Calculated properties

* BaAg8Te6 (R-3), neutral Ag vacancy (11-fold site), 30-atom cell: DFT-PBEsol density of states within about 0.4 eV of the Fermi energy 0.547 states/eV per atom
* Ti3Pd5 (P4/mmm), Cd substituting for Ti (next to 9 Pd and 5 Ti), 8.33% Cd: DFT-PBEsol density of states within about 0.4 eV of the Fermi energy 0.680 states/eV per atom